PBE+D3(BJ) run on TaMoS2Se2 in P-6m2, -2.4% biaxial strain in the (0001) plane finished: volume = 18 Å³/atom
r2SCAN run on Mo3Zr2NbN6 in P3m1 finished: volume = 11 Å³/atom
PBE run on ZnNi2Re in Pmmm finished: volume = 13 Å³/atom
optB88-vdW run on HfSSe in P3m1 finished: volume = 24 Å³/atom